Simulation summary

Ge1 Hf1 Te1 (P4/nmm, no. 129) by vdW-DF-cx => frequency of the softest optical mode at the Brillouin-zone center 77 cm^-1, highest zone-centre vibrational wavenumber excluding the longitudinal-optical (LO) shift 212 cm^-1
wurtzite ZnTe (P6_3mc, no. 186) by r2SCAN+rVV10 => frequency of the softest optical mode at the Brillouin-zone center 41 cm^-1, highest zone-centre vibrational frequency including the LO shift 209 cm^-1
LiLa2FeO6 (R-3) by r2SCAN => frequency of the softest optical mode at the Brillouin-zone center 64 cm^-1
N1 Ta1 Zr1 (P4/nmm, no. 129) by PBEsol => frequency of the softest optical mode at the Brillouin-zone center 122 cm^-1, highest zone-centre vibrational wavenumber excluding the longitudinal-optical (LO) shift 578 cm^-1, root-mean-square vibrational frequency 316 cm^-1
Li2 Mn1 S4 Si1 (I-4, no. 82) by r2SCAN => frequency of the softest optical mode at the Brillouin-zone center 109 cm^-1
Al1 C4 Zr3 (Pm-3m, no. 221) by r2SCAN => frequency of the softest optical mode at the Brillouin-zone center 181 cm^-1, highest zone-centre vibrational wavenumber excluding the longitudinal-optical (LO) shift 558 cm^-1
ScSbS3 (P21/m) by r2SCAN+rVV10 => frequency of the softest optical mode at the Brillouin-zone center 60 cm^-1, highest zone-centre vibrational frequency including the LO shift 356 cm^-1, average frequency of the IR-active modes 170 cm^-1
Cd1 Cl1 H1 O1 (P6_3mc, no. 186) by r2SCAN+D4 => frequency of the softest optical mode at the Brillouin-zone center 38 cm^-1, highest zone-centre vibrational frequency including the LO shift 3731 cm^-1, cross-plane static permittivity εs 5.88
Na1 O7 V3 (C2, no. 5) by r2SCAN+U => frequency of the softest optical mode at the Brillouin-zone center -23 cm^-1
Au3 Ba1 Bi3 (Pmmn, no. 59) by PBEsol => frequency of the softest optical mode at the Brillouin-zone center 23 cm^-1, highest zone-centre vibrational wavenumber excluding the longitudinal-optical (LO) shift 116 cm^-1, frequency of Ba vibrating in phase with its periodic images 72.7 cm^-1
Nd2 Pb1 Se8 Si2 (C2/c, no. 15) by r2SCAN+rVV10 => frequency of the softest optical mode at the Brillouin-zone center 31 cm^-1, highest vibrational frequency 447 cm^-1
O11 Sr4 V4 (Cmmm, no. 65) by r2SCAN+U (remark: relaxed again into space group C2/m) => frequency of the softest optical mode at the Brillouin-zone center 85 cm^-1
defect chalcopyrite CdIn2Se4 by r2SCAN+rVV10 => frequency of the softest optical mode at the Brillouin-zone center 58 cm^-1, highest vibrational frequency 232.6 cm^-1
Al1 Mn3 V2 (P-3m1, no. 164) by r2SCAN => frequency of the softest optical mode at the Brillouin-zone center 183 cm^-1, highest zone-centre vibrational wavenumber excluding the longitudinal-optical (LO) shift 357 cm^-1
Cd5 O1 S4 (Cmc2_1, no. 36) by r2SCAN+rVV10 => frequency of the softest optical mode at the Brillouin-zone center 39 cm^-1, highest zone-centre vibrational frequency including the LO shift 437 cm^-1, average frequency of the IR-active modes 245 cm^-1
spinel MnFe2O4 by r2SCAN+U => frequency of the softest optical mode at the Brillouin-zone center 128 cm^-1